DFT results

bare (0001)-oriented ruthenium surface, surface Ru atom (bonded to 9 Ru, and to Mo of the adsorbate; level with the adsorbate-free surface's top heavy atom; one of 2 alike) beside the adsorbed product of the step MoO2Cl* → MoO2* + Cl* (earlier: MoO2Cl2 dissociates at its bond to Cl), coverage 0.99 × 10¹⁴ cm⁻² | r2SCAN ΔSCF on r2SCAN+rVV10 geometries (remark: its lab check passed, but had no case like this; the product may have lower forms) | Fermi-referenced Ru 3d5/2 XPS binding energy calibrated to a single measured peak: 279.62 eV | ΔBE(Ru 3d5/2) vs. the substrate peak: -0.38 eV | initial-state component of the Ru 3d5/2 binding energy shift with respect to the substrate line: -0.39 eV | Ru 3d5/2 final-state shift vs. the substrate line: 0.01 eV